DFT results

Ru(CO)5 on H-precovered Ru(0001) (7.5 H/nm²), 1.59 nm² cell; RPBE//rev-vdW-DF2 (remark: the same calculation in rev-vdW-DF2 missed its lab check on clean surfaces; a ligand is bound by another atom than usual; it may split as it lands; an adsorbed state may be short-lived); change in E_ads with respect to the pristine surface (positive = less strongly bound): 0.28 eV
P-4m2 GaAlAs2 doped with 1.4×10²¹ cm⁻³ Mg (12.5% of the Ga sites), ordered alloy, periodic array of neutral dopants, at the undoped r2SCAN lattice, no spin-orbit coupling; HSE06 on r2SCAN geometries (remark: this method missed its lab check); theoretical ΔEg on doping (host-like band edges): 0.122 eV
decomposition of CH3CHC* into CH2CHC* and H* over Si/Ti-terminated TiSi2(131) in the C54 phase (lattice constants ordered a < b < c); harmonic transition-state theory on r2SCAN+rVV10//rev-vdW-DF2 (remark: the same calculation in rev-vdW-DF2 missed its lab check on barriers); decadic logarithm of the forward rate coefficient in s⁻¹ at 200 °C: 10.1; decadic logarithm of the forward rate coefficient in s⁻¹ at 300 °C: 10.5; decadic logarithm of the forward rate coefficient in s⁻¹ at 400 °C: 10.8; base-10 logarithm of the per-site reverse rate constant in s⁻¹ at 300 °C and unit coverages: 10.8
m-ZrO2 (-111) slab in vacuum (P21/c, 6 cation layers), bare, doped with 1 Ca for Zr and 1 O vacancy per 44 Å² cell, dopants in the outermost cation layer; r2SCAN on r2SCAN+rVV10 geometries (remark: not checked against measurements); solution energy per Ca, taking up rock-salt CaO and giving off monoclinic ZrO2: -0.563 eV per Ca; vacuum-level offset of the doped film minus that of the undoped film (dopant-side face relative to the opposite face): -0.84 eV